DFT results

ordered Sn0.375Ge0.625 (No. 121); DFT (r2SCAN) (remark: doubtful: the cell and its end members may not have kept one structure); mixing enthalpy (reference states: Sn and Ge, both in space group I41/amd) 31.45 meV per atom
ordered Sn0.125Ge0.875 (No. 121); DFT-PBEsol (remark: doubtful: the cell and its end members may not have kept one structure); mixing enthalpy (reference states: Sn and Ge, both in space group I41/amd) 17.02 meV per atom